HSE06 run on Hf3TiS8, 2D slab finished: E_vac − E_VBM = 6.88 eV
PBEsol run on CrAsS4, 2D slab, in the unit cell of CrPS4 finished: E_vac − E_VBM = 5.60 eV
LDA run on MoSeTe, 2D slab (remark: doubtful) finished: E_vac − E_VBM = 5.06 eV
r2SCAN run on PuCl3, 2D slab finished: E_vac − E_VBM = 5.95 eV
PBEsol run on AlSe, 2D slab finished: E_vac − E_VBM = 5.90 eV
LDA run on Pb2SeTe, sheet (remark: doubtful) finished: E_vac − E_VBM = 4.63 eV
LDA run on GeSb2Te4, 2D slab, -2% uniaxial strain along the shortest lattice vector (remark: doubtful) finished: E_vac − E_VBM = 5.13 eV
revTPSS run on Sb4SSeTe4, sheet (remark: doubtful) finished: E_vac − E_VBM = 4.98 eV
PBEsol run on Ge3S4Se2, sheet finished: E_vac − E_VBM = 5.70 eV
WC run on WMoS3Se, 2D slab, ΔL/L0 = +2% along the in-plane direction orthogonal to a shortest lattice vector, other dimensions clamped (remark: doubtful) finished: E_vac − E_VBM = 5.87 eV
PBEsol run on WS2, sheet, +0.5% biaxial strain in its plane finished: E_vac − E_VBM = 5.76 eV
WC+SOC run on W2S2SeTe, 2D slab (remark: doubtful) finished: E_vac − E_VBM = 5.26 eV